Within HISS, the C_Si defect near the polar-face SiO2/4H-SiC interface (1.3 Å from the C-face 4H-SiC (000-1) interface (interface 2) into the amorphous SiO2, bonded to 4 O) (remark: one site in one model; a metastable level in HSE06; includes a wider rearrangement of the stack; involves a charge that breaks a bond of the interface's own; the same calculation in HSE06 missed its lab check) is found to have a Fermi level above the 4H-SiC VBM at which charge states -1 and -2 have equal formation energy of 2.82 eV.